Calculated properties

formula  symmetry  system  theory  remark  result  measured
AlFeSr₂O₆  P4/mmm, No. 123  Si incorporated on the Al sublattice, sublattice concentration 1/4  HSE06  doubtful  density of states N(E) averaged over approximately E_F ± 0.4 eV 0.091 states/eV per atom; spin polarization near the Fermi level -24.34 %; total magnetic moment per cell 15.1 μ_B  -
β-Po  -  -  N12-SX  -  computed energy band gap 0.00 eV  band gap 0 eV (β, simple rhombohedral, metallic, no gap)
ZnTe  P4₂/mnm, No. 136  (100)-oriented surface, 14.8 Å slab  HSE06  -  mean nearest-neighbor separation 2.615 angstrom; height difference between the highest and lowest nuclei in the film 12.55 angstrom; shortest nearest-neighbor distance 2.548 angstrom  -
MoBaSbO₆  P312, No. 149  -  r2SCAN  -  density of states N(E) averaged over approximately E_F ± 0.4 eV 0.258 states/eV per atom  -
ReMo₂WSe₈  Pm, No. 6  -  r2SCAN+D3(BJ)  -  lattice parameter a 7.485 angstrom; cell length b 3.337 angstrom; unit-cell edge length c 9.987 angstrom; density 8.067 g/cm³; mean nearest-neighbor separation 2.516 angstrom; angle between the a and c axes of the conventional cell 99.93 degrees  -
Zn₄Mg₅  I4/mmm, No. 139  Ga incorporated on the Zn sublattice, sublattice concentration 1/12  r2SCAN  -  density of states N(E) averaged over approximately E_F ± 0.4 eV 0.316 states/eV per atom  -
AgCuIn2Te4  I-42m  (100) surface, 12.6 Å film  r2SCAN  -  EA 4.80 eV  -
BiLaO₂IBr  Imm2, No. 44  -  LDA  -  computed energy band gap 1.77 eV  -
Pd₃V₂  I4/mmm, No. 139  (110)-oriented surface, 7.6 Å slab  PBEsol  -  density of states N(E) averaged over approximately E_F ± 0.2 eV 1.124 states/eV per atom; spin polarization near the Fermi level 12.49 %; maximum local spin moment 1.338 μ_B  -
Ag₂SiSe₃  P2₁/c, No. 14  (010)-oriented surface, 6.9 Å slab  N12  doubtful: it includes the strain energy of another functional's geometry  surface energy per unit area 0.15 J m⁻²  -
B1 HfN  -  Ga incorporated on the Hf sublattice, sublattice concentration 1/16  LAK  doubtful: it includes the strain energy of another functional's geometry  ΔE_sub 4.12 eV  -
Co3AgCu  Pm  Mg substituting for Cu (site 2 of 2), 1 in 8  PBEsol  -  density of states N(E) averaged over approximately E_F ± 0.4 eV 1.072 states/eV per atom; spin polarization near the Fermi level -69.31 %; total magnetic moment per cell 39.23 μ_B; maximum local spin moment 1.746 μ_B  -